Computed values

formula & symmetry & functional & conduction-band effective mass [mₑ] \\
\hline
Re$_2$TlCsO$_8$ & P$\bar{3}$m1, no. 164 & r²SCAN+rVV10 & 2.60 \\